Simulation summary

crystal; space group; functional; result
Sr7Bi3O2(1 0 1); I4/mmm; r2SCAN+rVV10; work function 2.77 eV
Ga2GeO5; Pnnm; r²SCAN; formation energy -1.97 eV per atom
W2TeSeS2; Pm; r2SCAN+rVV10; "density 8.40 g/cm³; energy above competing phases 30 meV/atom; cohesive energy 5.30 eV/atom"
Bi2FeCrO6; P21; r²SCAN; "largest atomic moment 3.80 μB; magnetisation 0.00 T; lead of parallel spins over the best other order -87 meV per magnetic atom"